Simulation summary

compound; space group; system; theory; result
orthorhombic SnRhIrMn; Pmmm; on the lattice of MnCoIrSn; LDA; "N(E) within ~0.2 eV of EF 0.781 states/eV per atom; mean Fermi velocity ⟨vF⟩ 3.102 10⁵ m/s; degree of spin polarisation around EF 4.41 %; max. atomic spin moment ms 3.183 μ_B"
CaLaTeSe; R3m; -; HSE03; "N(E) within ~0.2 eV of EF 0.399 states/eV per atom; mean Fermi velocity ⟨vF⟩ 5.662 10⁵ m/s"